{"compound": "titanium(IV) oxide", "space_group": "#136", "system": "rutile-type, (001)[010] shear, all other stress components relaxed", "method": "DFT (r2SCAN)", "remark": "past the first instability in r2SCAN", "Ti-O bond length (most elongated bond of this type) under a shear strain of 24.5% [angstrom]": 2.015, "Ti-O bond length (most elongated bond of this type) under a shear strain of 28% [angstrom]": 2.038, "Ti-O bond length (most elongated bond of this type) under a shear strain of 31.5% [angstrom]": 2.085, "Ti-O bond length (most elongated bond of this type) under a shear strain of 33.2% [angstrom]": 2.130}